{"formula": "SnTiS4", "case": "sheet, in-plane strain: -2%, biaxial", "xc": "PBE", "remark": "doubtful", "work function [eV]": 6.23}
{"formula": "TiZrHf2O8", "sg": "P-4m2, No. 115", "case": "external pressure of 6 GPa", "xc": "PBE", "relative volume change [%]": -3.309}
{"formula": "wurtzite zinc monoselenide", "experimental value": "ZnSe (zincblende, F-43m): static permittivity 9.2", "xc": "PBE", "remark": "doubtful", "ε(0)": 10.5}
{"formula": "InAlN2", "sg": "Pmc21", "experimental value": "Al0.5In0.5N (alloy, wurtzite, P63mc): optical gap 2.56 eV (film, sputtered on sapphire, degenerate n-type 10^20-10^21 cm-3, Burstein-Moss shifted)", "xc": "r2SCAN", "computed minimum direct energy gap [eV]": 1.797}